At the r2SCAN level, indium vacancy with 3 incorporated hydrogen atoms near the interface of amorphous HfO2 on amorphous In2O3 (3.0 Å into the a-In2O3 from interface 1) (remark: one site in one model; a metastable level in HSE06; the glass itself may hold the carrier; the same calculation in HSE06 missed its lab check) shows a defect level (+3/+2) above E_V of a-In2O3 of 0.05 eV and a defect level (+1/0) above E_V of a-In2O3 of 0.05 eV.